DFT results

HISS predicts that ReCl2Br2 (space group Immm) has a theoretical largest energy gap near the Fermi level of 2.799 eV, a theoretical electronic gap between occupied and empty levels of 2.799 eV and a highest spin moment of any atom of 1.583 μ_B.
HISS predicts that LaTaO4 (space group Cmc21) has a theoretical largest energy gap near the Fermi level of 5.821 eV and a theoretical electronic gap between occupied and empty levels of 5.821 eV.